When orthorhombic perovskite NdVO3 is calculated with r²SCAN+U+rVV10 (remark: 4f levels left out), the calculated band-gap energy is 1.36 eV.